1. tetragonal Zn2AuGaTe4 in I-42m: r2SCAN+rVV10 and r2SCAN (remark: signs depend on the cell's orientation) d14 -0.3 pC/N, d36 -2.3 pC/N
2. Na2GeO3 in Cmc21: r2SCAN (remark: signs depend on the cell's orientation) d15 3.1 pC/N, d24 2.5 pC/N, d31 2.8 pC/N, d32 6.4 pC/N, d33 -14.3 pC/N
3. BaSrSi4O4N4 in P1: r2SCAN (remark: signs depend on the cell's orientation) d11 -0.1 pC/N, d12 -0.7 pC/N, d13 1.0 pC/N, d14 0.4 pC/N, d15 -6.5 pC/N, d16 5.1 pC/N
4. orthorhombic Na3MoO3N in Pmn2_1: r2SCAN (remark: signs depend on the cell's orientation) d15 7.0 pC/N, d24 11.2 pC/N, d31 13.8 pC/N, d32 9.4 pC/N, d33 -32.2 pC/N
5. AgInAl4Te8 in C2: r2SCAN+rVV10 and r2SCAN (remark: signs depend on the cell's orientation) d14 -0.6 pC/N, d16 3.6 pC/N, d21 2.8 pC/N, d22 -1.3 pC/N, d23 -1.8 pC/N, d25 -1.5 pC/N
6. monoclinic TeSe5 in C2: r2SCAN+rVV10 and r2SCAN (remark: signs depend on the cell's orientation) d34 -0.7 pC/N, d36 7.0 pC/N
7. monoclinic NaLaCoWO6 in P2_1: r2SCAN+U and HSE06 (remark: signs depend on the cell's orientation) d34 -5.3 pC/N, d36 -0.4 pC/N
8. KZn4Sb3O12 in R3: r2SCAN (remark: signs depend on the cell's orientation) d11 -4.0 pC/N, d14 -0.6 pC/N, d15 -0.6 pC/N, d22 2.0 pC/N, d31 0.5 pC/N, d33 -0.7 pC/N
9. TeSe2 in P1: r2SCAN+rVV10 and r2SCAN (remark: signs depend on the cell's orientation) d21 5.3 pC/N, d22 1.5 pC/N, d23 -8.2 pC/N, d24 0.1 pC/N, d25 6.5 pC/N, d26 4.7 pC/N
10. orthorhombic GdY7O12 in I2_12_12_1: r2SCAN and HSE06 (remark: signs depend on the cell's orientation) d14 0.0 pC/N, d25 0.1 pC/N, d36 0.1 pC/N
11. rhombohedral GaAl2VO6 in R3: r2SCAN+U and HSE06 (remark: signs depend on the cell's orientation) d11 -2.8 pC/N, d14 1.8 pC/N, d15 5.7 pC/N, d22 0.2 pC/N, d31 0.0 pC/N, d33 2.3 pC/N
12. triclinic Hf3ZrO8 in P1: r2SCAN (remark: signs depend on the cell's orientation) d11 -0.2 pC/N, d12 -0.1 pC/N, d13 0.3 pC/N, d14 0.2 pC/N, d15 0.0 pC/N, d16 7.0 pC/N
13. NdFe3(BO3)4 in R32: r2SCAN+U and HSE06 (remark: signs depend on the cell's orientation) d11 11.6 pC/N, d14 -19.7 pC/N
14. orthorhombic BaCaSn2O6 in Pmn2_1: r2SCAN (remark: signs depend on the cell's orientation) d15 -3.1 pC/N, d24 -3.1 pC/N, d31 1.2 pC/N, d32 -0.1 pC/N, d33 -2.3 pC/N
15. monoclinic KPrGeSe4 in P2_1: r2SCAN+rVV10 and r2SCAN (remark: signs depend on the cell's orientation) d14 -0.8 pC/N, d16 2.1 pC/N, d21 -1.2 pC/N, d22 -8.4 pC/N, d23 5.2 pC/N, d25 -1.3 pC/N
16. BeZnSn2As4 in I-4: r2SCAN (remark: signs depend on the cell's orientation) d14 -1.6 pC/N, d15 0.3 pC/N, d31 0.3 pC/N, d36 -1.3 pC/N
17. tetragonal Ca2Mg2GeSi in P4mm: r2SCAN (remark: signs depend on the cell's orientation) d15 0.0 pC/N, d31 0.0 pC/N, d33 0.2 pC/N
18. Sr3Ga3SbSi2O14 in P321: r2SCAN (remark: signs depend on the cell's orientation) d11 -4.7 pC/N, d14 0.4 pC/N
19. hexagonal Zn2In2S5 in P6_3mc: r2SCAN+rVV10 and r2SCAN (remark: signs depend on the cell's orientation) d15 5.4 pC/N, d31 -2.2 pC/N, d33 13.4 pC/N
20. orthorhombic In3AsSe3 in Pmn2_1: r2SCAN+rVV10 and r2SCAN (remark: signs depend on the cell's orientation) d15 3.8 pC/N, d24 15.0 pC/N, d31 -0.9 pC/N, d32 2.3 pC/N, d33 -0.1 pC/N
21. tetragonal Na5Er4Si4O16F in I-4: r2SCAN (remark: signs depend on the cell's orientation) d14 -1.1 pC/N, d15 -0.2 pC/N, d31 -3.3 pC/N, d36 -2.6 pC/N
22. monoclinic YInGeS4 in P2_1: r2SCAN+rVV10 and r2SCAN (remark: signs depend on the cell's orientation) d14 10.8 pC/N, d16 6.0 pC/N, d21 2.2 pC/N, d22 -9.2 pC/N, d23 -5.4 pC/N, d25 14.0 pC/N
23. Y2WO6 in P212121: r2SCAN (remark: signs depend on the cell's orientation) d14 2.8 pC/N, d25 10.7 pC/N, d36 -1.5 pC/N
24. monoclinic Li2SnSe3 in Cc: r2SCAN+rVV10 and r2SCAN (remark: signs depend on the cell's orientation) d11 -3.0 pC/N, d12 2.5 pC/N, d13 0.2 pC/N, d15 -8.9 pC/N, d24 -9.5 pC/N, d26 -1.1 pC/N
25. trigonal AgAuF6 in P312: r2SCAN (remark: signs depend on the cell's orientation) d14 11.8 pC/N, d22 -9.9 pC/N
26. monoclinic MgP3O9 in Cc: r2SCAN and HSE06 (remark: signs depend on the cell's orientation) d11 -2.3 pC/N, d12 -5.6 pC/N, d13 1.8 pC/N, d15 2.7 pC/N, d24 0.6 pC/N, d26 1.2 pC/N
27. orthorhombic Bi(TeO3)F in Pca2_1: r2SCAN (remark: signs depend on the cell's orientation) d15 -19.9 pC/N, d24 20.1 pC/N, d31 0.5 pC/N, d32 14.3 pC/N, d33 -7.0 pC/N
28. GaPOS3 in P1: r2SCAN (remark: signs depend on the cell's orientation) d31 4.2 pC/N, d32 -1.7 pC/N, d33 -2.3 pC/N, d34 -1.6 pC/N, d35 2.5 pC/N, d36 11.1 pC/N
29. tetragonal MgSnN2 in I-42d: r2SCAN (remark: signs depend on the cell's orientation) d14 5.3 pC/N, d36 6.7 pC/N
30. triclinic Cr3W(PO4)6 in P1: r2SCAN+U and HSE06 (remark: signs depend on the cell's orientation) d21 1.9 pC/N, d22 2.3 pC/N, d23 -1.4 pC/N, d24 -0.9 pC/N, d25 1.7 pC/N, d26 1.2 pC/N
31. monoclinic Na2MgSiO4 in Pc: r2SCAN (remark: signs depend on the cell's orientation) d11 -11.0 pC/N, d12 0.4 pC/N, d13 8.9 pC/N, d15 1.9 pC/N, d24 -1.2 pC/N, d26 10.8 pC/N
32. La2Ag2O2SeS in P4mm: r2SCAN (remark: signs depend on the cell's orientation) d15 6.2 pC/N, d31 0.2 pC/N, d33 0.4 pC/N